TlCaPO4 [#11]; r2SCAN+rVV10 shifted to the HSE06 gap; RI (long-wavelength limit) 1.80; electronic dielectric constant 3.23; RI at 589 nm 1.83; birefringence Δn at long wavelengths 0.020; optical anisotropy Δn (589 nm) 0.022; Abbe number 37
Ho2Pd2Pb [#127]; DFT (r2SCAN); formation energy per atom -0.9 eV atom⁻¹